[DFT-HSE06] tetragonal lead titanium oxide in P4mm, neutral titanium monovacancy, calculated in a cell of 30 atoms: calculated widest gap in the density of states around E_F = 1.401 eV, calculated energy gap between occupied and unoccupied states = 1.216 eV
[DFT-PBEsol] pyrite-type nickel disulphide, tin replacing nickel, site fraction 1/8: length of lattice vector a = 5.633 Å, avg. dopant–NN distance (6 neighbors) = 2.606 Å, volume change per atom = 6.289 %